Calculations on Cs2Ag2HfS4 in C222 with LDA (remark: doubtful: it includes the strain energy of another functional's geometry) yield a formation energy per atom of -1.12 eV atom⁻¹.

Calculations on Mg2RuSn in P63/mmc, hexagonal with vdW-DF2 yield a formation energy per atom of -0.14 eV atom⁻¹.

With r2SCAN, we obtain for Cd3O4Zn in Pm, monoclinic a formation energy per atom of -1.27 eV atom⁻¹.

With PBEsol, we obtain for Ba2Se4Si in P21/m, monoclinic a formation energy per atom of -1.48 eV atom⁻¹.